{"compound": "ordered Bi2S1.5Te1.5", "space_group": "R3m", "system": "(001) biaxial strain, ε = +4.5%", "method": "PBE+D3(BJ)", "strain normal to the (001) plane [%]": -5.326}
{"compound": "La3TiAl2O9", "space_group": "P4/mmm", "system": "+1% biaxial strain in the (001) plane", "method": "PBEsol", "strain normal to the (001) plane [%]": -0.832}
{"compound": "MnFeNi2", "space_group": "P4/mmm", "system": "-1% biaxial strain in the (001) plane", "method": "PBEsol", "strain normal to the (001) plane [%]": 0.958}
{"compound": "HfO6Sr2Zr", "space_group": "I4/m", "system": "(001) biaxial strain, ε = -0.5%", "method": "PBE", "strain normal to the (001) plane [%]": 0.264}
{"compound": "Pb2SnTiO6", "space_group": "P4mm", "system": "-1% biaxial strain in the (001) plane", "method": "PBEsol", "strain normal to the (001) plane [%]": 1.578}
{"compound": "NbO6Sr2Ti", "space_group": "I4/m", "system": "(001) biaxial strain, ε = +1%", "method": "PBE", "strain normal to the (001) plane [%]": -0.629}
{"compound": "alpha-PbO", "space_group": "P4/nmm", "system": "-1% biaxial strain in the (001) plane", "method": "PBE+D3(BJ)", "strain normal to the (001) plane [%]": 1.262}
{"compound": "Ti3Pt2NiGe3", "space_group": "I-4m2", "system": "+2.4% biaxial strain in the (001) plane", "method": "r²SCAN", "strain normal to the (001) plane [%]": -2.475}
{"compound": "C3GePb4", "space_group": "P-4m2", "system": "(001) biaxial strain, ε = +1%", "method": "r²SCAN", "strain normal to the (001) plane [%]": -1.119}
{"compound": "super-tetragonal BiFeO3", "system": "(001) biaxial strain, ε = +3%", "method": "rev-vdW-DF2", "strain normal to the (001) plane [%]": -4.414}
{"compound": "BaPt2S3", "space_group": "P41212", "system": "(001) biaxial strain, ε = +1.6%", "method": "PBE", "strain normal to the (001) plane [%]": -1.325}
{"compound": "HfNi2Si2", "space_group": "I4/mmm", "system": "(001) biaxial strain, ε = +2%", "method": "PBEsol", "strain normal to the (001) plane [%]": -2.095}
{"compound": "Sr2TiRuO6", "space_group": "P4/mbm", "system": "-1% biaxial strain in the (001) plane", "method": "PBE", "strain normal to the (001) plane [%]": 0.742}
{"compound": "YPbPS", "space_group": "P4/mmm", "system": "-4.5% biaxial strain in the (001) plane", "method": "PBE", "strain normal to the (001) plane [%]": 1.304}
{"compound": "Ba2O6TiZr", "space_group": "P4mm", "system": "(001) biaxial strain, ε = +2%", "method": "PBE", "strain normal to the (001) plane [%]": -1.520}
{"compound": "t-O2Zr", "system": "(001) biaxial strain, ε = -1%", "method": "PBE", "strain normal to the (001) plane [%]": 0.453}
{"compound": "GeLi4O10SiTi2", "space_group": "P-4m2", "system": "(001) biaxial strain, ε = +3.6%", "method": "PBEsol", "strain normal to the (001) plane [%]": -5.848}
{"compound": "AlGaIn2Sb4", "space_group": "P-4m2", "system": "(001) biaxial strain, ε = +2.4%", "method": "PBEsol", "strain normal to the (001) plane [%]": -2.479}
{"compound": "CoNiSi4", "space_group": "P4/mmm", "system": "(001) biaxial strain, ε = +1%", "method": "PBE", "strain normal to the (001) plane [%]": -1.115}
{"compound": "Co2HfSi2", "space_group": "I4/mmm", "system": "(001) biaxial strain, ε = -1.6%", "method": "PBEsol", "strain normal to the (001) plane [%]": 1.218}
{"compound": "Cu2O4Si", "space_group": "I41/amd", "system": "(001) biaxial strain, ε = +0.8%", "method": "PBE", "strain normal to the (001) plane [%]": -2.675}
{"compound": "FeMn", "space_group": "P4/nmm", "system": "(001) biaxial strain, ε = +0.75%", "method": "PBEsol", "strain normal to the (001) plane [%]": -0.994}
{"compound": "Al2AsCTl", "space_group": "P4mm", "system": "(001) biaxial strain, ε = +1%", "method": "PBEsol", "strain normal to the (001) plane [%]": -1.054}
{"compound": "BaHf2O6Sr", "space_group": "P4/mmm", "system": "(001) biaxial strain, ε = +1.5%", "method": "PBEsol", "strain normal to the (001) plane [%]": -0.641}
{"compound": "Mn2PdZn", "space_group": "P4/mmm", "system": "-1.2% biaxial strain in the (001) plane", "method": "PBE", "remark": "not the ground state", "strain normal to the (001) plane [%]": 2.026}
{"compound": "AlH4Tl", "space_group": "I4/mcm", "system": "(001) biaxial strain, ε = +3%", "method": "PBE", "strain normal to the (001) plane [%]": -2.471}
{"compound": "AlCu3FePd3", "space_group": "P-4m2", "system": "(001) biaxial strain, ε = +1.6%", "method": "PBEsol", "strain normal to the (001) plane [%]": -1.998}
{"compound": "beta-BeO", "system": "(001) biaxial strain, ε = +1%", "method": "PBEsol", "strain normal to the (001) plane [%]": -0.477}
{"compound": "CuAl2-type BMo2", "system": "(001) biaxial strain, ε = -1%", "method": "r²SCAN", "strain normal to the (001) plane [%]": 0.907}
{"compound": "Cs2NiO2", "space_group": "I4/mmm", "system": "(001) biaxial strain, ε = -0.8%", "method": "PBEsol", "strain normal to the (001) plane [%]": 0.555}
{"compound": "beta-Sn", "space_group": "I41/amd", "system": "+3% biaxial strain in the (001) plane", "method": "PBE", "strain normal to the (001) plane [%]": -1.843}
{"compound": "tetragonal BW", "system": "(001) biaxial strain, ε = -2%", "method": "LDA", "strain normal to the (001) plane [%]": 1.849}